Simulation summary

PET-OMat-S (machine-learned potential) predicts that Ti2NiCu (space group P4/mmm, no. 123) has a ΔE_f of -0.21 eV/atom.

PET-OMat-S (machine-learned potential) gives Al3Ga3P2As4 (space group Cm, no. 8) a ΔE_f of -0.44 eV/atom.

PBE predicts that CsRbPb2I6 (space group P4/mmm, no. 123) (remark: doubtful: it includes the strain energy of another functional's geometry) has a ΔE_f of -1.13 eV/atom.

LAK predicts that LiBSTe (space group Pmm2, no. 25) (remark: doubtful: it includes the strain energy of another functional's geometry) has a ΔE_f of -0.36 eV/atom.

LDA predicts that ScAl5N6 (space group R32, no. 155) has a ΔE_f of -1.89 eV/atom.

LDA gives PtAuNi2Si2 (space group P3m1, no. 156) a ΔE_f of -0.37 eV/atom.

PBEsol predicts that ReNi2Si (space group Fm-3m) has a ΔE_f of 0.06 eV/atom.

WC gives BaSnCl4 (space group R-3m) (remark: doubtful: it includes the strain energy of another functional's geometry) a ΔE_f of -1.81 eV/atom.

PET-MAD-S 1.6 (machine-learned potential) gives CuSn2SbCl8 (space group P4mm) (remark: doubtful: it includes the strain energy of another functional's geometry) a ΔE_f of -0.76 eV/atom.

PBE predicts that Zr3GeO8 (space group Pmmm, no. 47) has a ΔE_f of -2.89 eV/atom.

optB86b-vdW predicts that NbV2MoSe6 (space group R3, no. 146) (remark: doubtful: it includes the strain energy of another functional's geometry) has a ΔE_f of -0.58 eV/atom.

MACE-MPA-0 (machine-learned potential) predicts that Co3Al4 (space group Cm, no. 8) has a ΔE_f of -0.35 eV/atom.

PBEsol gives TiZr2TaSi4 (space group Pmmm) a ΔE_f of -0.53 eV/atom.

r²SCAN gives RbO (space group P63/mmc, no. 194) a ΔE_f of -1.10 eV/atom. Measurements on Rb2O2 (Immm) find a formation enthalpy of -472 kJ/mol (298 K).

PBE+D3(BJ) predicts that In2AlGaSSe3 (space group P3m1) has a ΔE_f of -0.54 eV/atom.

PBE predicts that In2PBi (space group R3m, no. 160) has a ΔE_f of -0.02 eV/atom.

PBE gives InAl2 (space group I4/mmm) a ΔE_f of 0.13 eV/atom.

SevenNet-l3i5 (machine-learned potential) gives Cd2Zn5S6Se (space group R3m) a ΔE_f of -0.73 eV/atom.

WC gives InB2N3 (space group P3m1, no. 156) (remark: doubtful: it includes the strain energy of another functional's geometry) a ΔE_f of -0.05 eV/atom.

PBEsol predicts that LiFe6Ga4 (space group R-3m, no. 166) has a ΔE_f of -0.18 eV/atom.

PBE predicts that cubic BaZrO3 (space group Pm-3m, no. 221) has a ΔE_f of -3.26 eV/atom. Measurements on BaZrO3 (Pm-3m) find a formation enthalpy of -1779.5 kJ/mol (298 K).

PET-OMAD-S (machine-learned potential) gives Ti3Si5C8 (space group P-4, no. 81) a ΔE_f of -0.08 eV/atom.

PBEsol predicts that AgInTe2 (space group I-42d) has a ΔE_f of -0.22 eV/atom. When it is measured, the formation enthalpy is -123 kJ/mol, or -0.3187 eV/atom.

PBE predicts that HfVO4 (space group P-4m2, no. 115) (remark: doubtful: it includes the strain energy of another functional's geometry) has a ΔE_f of -2.75 eV/atom.